Crystal	Symmetry	Case	Method	Result
YFeB	P4/nmm	at 16 GPa	r2SCAN+SOC	computed band gap 0.0 eV
Cd2ZnSe2Te	I-4m2	-	SevenNet-0 (machine-learned potential)	G_Hill 13.92 GPa; Hill Young's modulus EH 37.78 GPa; c11 64.24 GPa; c12 26.48 GPa; c13 38.70 GPa; c33 61.33 GPa
tetragonal AuNiSb₄	P4/mmm	-	PET-OMat-S (machine-learned potential)	lowest ω_opt(Γ) (< 0 if imaginary) 45.72 1/cm
tetragonal CuCoTi₂	I4/mmm	-	DFT-PBEsol	volume per atom 13 Å³ per atom